Simulation summary

grain-boundary Bi in fcc Cu (Σ19 symmetric tilt, (331) plane, [11̄0] axis), Cu substitutional site, 3.3 Å off the boundary plane, 1 solute/1.11 nm² by r2SCAN meta-GGA (remark: this method missed its lab check) -> solute segregation energy, referenced to a substitutional site in bulk Cu (negative values favour segregation) -0.29 eV